Compound & Space group & Case & Functional & Remark & Result & measured \\
\hline
ScPb & Cmcm, no. 63 & - & r²SCAN & - & volume 25.2 Å^3/atom & - \\
NbRuRhPt & Pmmm, no. 47 & - & GGA-PBEsol & - & enthalpy of formation -0.53 eV/atom & - \\
Fr2MnI2Cl4 & I4/mmm, no. 139 & - & r²SCAN & without LO-TO splitting & maximum zone-center phonon frequency (no LO-TO splitting) 341 cm⁻¹ & - \\
Ca2AuSb & Fm-3m, no. 225 & - & PBE0 & - & theoretical lowest direct band-gap energy E_dir 1.194 eV & - \\
RbNaCaH4 & I4mm, no. 107 & - & GGA-PBEsol & - & me* 0.89 m_e & - \\
NbRuPt2 & P4/mmm, no. 123 & - & GGA-PBEsol & - & C13 212.5 GPa; C33 457.9 GPa; C44 191.7 GPa; unscreened plasma energy averaged over polarisation directions 4.920 eV; in-plane Drude plasma frequency 4.419 eV; Drude plasma frequency for light polarized along c 5.795 eV & - \\
Sc2InYN4 & Cm, no. 8 & - & mBEEF & - & hole eff. mass (directional harmonic avg.) 0.691 m_e & - \\
PtSeO4 & I-4, no. 82 & - & GGA-PBEsol & - & GH 33.49 GPa; VRH Young's modulus 82.97 GPa; C11 195.6 GPa; C12 -22.06 GPa; C13 33.13 GPa; C33 51.55 GPa & - \\
Al4As3Sb & Pmm2 & +1% biaxial strain in the (001) plane & GGA-PBEsol & - & strain energy Es 1.433 meV per atom; mean in-plane normal stress in the tension-positive convention 0.956 GPa & - \\
In6AlP7 & R3m & - & r²SCAN & - & theoretical lowest direct band-gap energy E_dir 1.260 eV & - \\
W3Pd & Pm-3n, no. 223 & - & PBEsol+SOC & - & mean density of states in a window of roughly ±0.2 eV centred on EF 0.966 states/eV per atom & - \\
In6Te3Se2S & P1, no. 1 & - & PBEsol+D3 & - & hole eff. mass (directional harmonic avg.) 0.233 m_e & - \\
LuInSe2 & R3m, no. 160 & +1% (0001) biaxial strain, out-of-plane dimension fixed & HSE & - & theoretical lowest direct band-gap energy E_dir 2.107 eV; strain energy Es 1.583 meV per atom; mean in-plane normal stress in the tension-positive convention 0.895 GPa & - \\
Sr3Zn3BiAs2H3 & R3, no. 146 & under 10 GPa pressure & HSE & without LO-TO splitting & maximum zone-center phonon frequency (no LO-TO splitting) 1316 cm⁻¹ & - \\
Ag8In & I4/mmm, no. 139 & - & PBEsol+D3(BJ) & - & theoretical band gap 0.00 eV & - \\
Y2Mn2FeCoGe4 & C222, no. 21 & - & optB88-vdW & doubtful: it includes the strain energy of another functional's geometry & enthalpy of formation -0.49 eV/atom & - \\
ZnNb2B6 & P6/mmm, no. 191 & - & GGA-PBEsol & - & room-temperature resistivity 15.5 μΩ cm & - \\
Ta2CO & P-3m1, no. 164 & - & GGA-PBEsol & - & theoretical band gap 0.00 eV & - \\
GaTeI & P-1, no. 2 & - & rVV10 & - & a 4.225 angstrom; lattice parameter b 7.245 angstrom; c 8.135 angstrom; mass per unit volume 5.038 g/cc; mean nearest-neighbor separation 2.627 angstrom; average distance d_avg from Ga to the 4 nearest atoms 2.690 angstrom & GaTeI (phase not stated): density = 4.75 g/cm³ \\
ordered Na0.5Li0.5TaS2 & P-3m1, no. 164 & (0001)-plane biaxial strain: -0.5% & HSE & - & min. optical phonon freq. at Γ (imag. as negative) 45.03 cm⁻¹ & - \\
HfPtPdAu & I-4m2, no. 119 & - & PET-OMAD-S (machine-learned potential) & - & enthalpy of formation -0.84 eV/atom & - \\
B1 MgSe & - & - & WC & - & theoretical lowest direct band-gap energy E_dir 2.461 eV & MgSe (zinc blende, F-43m): band gap = 4.05 eV (300 K) \\
ordered In0.5Al0.5P0.5As0.5 & Cm, no. 8 & - & GGA-PBEsol & - & min. optical phonon freq. at Γ (imag. as negative) 50.31 cm⁻¹ & - \\
In3GaAs2NSb & Cm, no. 8 & - & AM05 & - & mean density of states in a window of roughly ±0.4 eV centred on EF 0.193 states/eV per atom & - \\